First-principles data

At the RPBE on rescaled r2SCAN geometries level, O bound to a monovacancy in cubic W [Im3̄m] (vacancies in equilibrium, under 1 bar each of H2O and H2, if no compound forms) (remark: not checked against measurements) shows a log10 of the oxygen solubility (atoms per host atom) at 100 °C of -49.3, a log10 of the oxygen solubility (atoms per host atom) at 400 °C of -27.8 and a log10 of the oxygen solubility (atoms per host atom) at 800 °C of -17.7.
At the RPBE on rescaled r2SCAN geometries level, the point defect Oᵢ in orthorhombic TiSi₂ [Cmcm] (under 1 bar each of H2O and H2, if no compound forms) (remark: not checked against measurements) shows a log10 of the oxygen solubility (atoms per host atom) at 100 °C of -29.0, a log10 of the oxygen solubility (atoms per host atom) at 400 °C of -17.2 and a log10 of the oxygen solubility (atoms per host atom) at 800 °C of -11.5.
At the r²SCAN level, O bound to a monovacancy in cubic Al [Fm3̄m] (vacancies in equilibrium, under 1 bar each of H2O and H2, if no compound forms) (remark: not checked against measurements; beyond the dilute limit, so only a formal value) shows a log10 of the oxygen solubility (atoms per host atom) at 100 °C of 6.8, a log10 of the oxygen solubility (atoms per host atom) at 400 °C of 3.2 and a log10 of the oxygen solubility (atoms per host atom) at 800 °C of 1.7.
At the r²SCAN level, interstitial O in Nb [Im-3m] (under 1 bar of O2, if no compound forms) (remark: this method missed its lab check on heats of solution; beyond the dilute limit, so only a formal value) shows a log10 of the oxygen solubility (atoms per host atom) at 100 °C of 54.1, a log10 of the oxygen solubility (atoms per host atom) at 400 °C of 28.2 and a log10 of the oxygen solubility (atoms per host atom) at 800 °C of 16.2.
According to PBEsol on rescaled r2SCAN geometries, the point defect Oᵢ in cubic Ni₃Si [Pm3̄m] (under 1 bar of O2, if no compound forms) (remark: not checked against measurements) has a log10 of the oxygen solubility (atoms per host atom) at 100 °C of -19.7, a log10 of the oxygen solubility (atoms per host atom) at 400 °C of -13.0 and a log10 of the oxygen solubility (atoms per host atom) at 800 °C of -9.9.
According to r²SCAN, the point defect Oᵢ in cubic CoSi [P2₁3] (under 1 bar each of H2O and H2, if no compound forms) (remark: not checked against measurements) has a log10 of the oxygen solubility (atoms per host atom) at 100 °C of -50.2, a log10 of the oxygen solubility (atoms per host atom) at 400 °C of -28.8 and a log10 of the oxygen solubility (atoms per host atom) at 800 °C of -18.8.